Within PET-OMAD-S (machine-learned potential), Na2MgSnSe4 [I-4] (at 1 GPa) (remark: doubtful: it relaxed to a cell whose proportions differ from the given one's by over 8%; without LO-TO splitting) is found to have a highest Γ-point phonon frequency of 314 1/cm.

Within r²SCAN, rhombohedral CdHg2S2Se [R3m, #160] (remark: without LO-TO splitting) is found to have a highest Γ-point phonon frequency of 280 1/cm.